First-principles data

Calculations on B_Si–N_O in low quartz (SiO₂) (charge 0, spin 1, about C1 symmetry, nucleus: N with 1 B at 1.63 Å and 1 Si at 1.78 Å, part of the defect and with the most spin) with HSE06 hybrid DFT (remark: the ground state is unsure; HSE06, which gave the structure, may spread the hole too far) yield a smallest-magnitude principal value of the ¹⁴N hyperfine tensor of -18.9 MHz, a ¹⁴N HFC principal value Aii (second largest in magnitude) of 45.7 MHz, an A(¹⁴N) principal value (largest in magnitude) of 47.6 MHz and a core spin-polarisation contribution to the ¹⁴N Fermi contact term of -43.2 MHz.

With harmonic transition-state theory on rev-vdW-DF2, we obtain for the detachment of one carbon atom from a C4* star to form CCC* and C* on Rh(211) (star-C4: three bare carbon atoms around a fourth) (remark: this method missed its lab check on barriers) a log10(kf/s⁻¹) at 200 °C of 9.2, a log10(kf/s⁻¹) at 300 °C of 9.9, a log10(kf/s⁻¹) at 400 °C of 10.4 and a 300 °C reverse rate constant per site at unit coverages, log10(k/s⁻¹) of -1.2.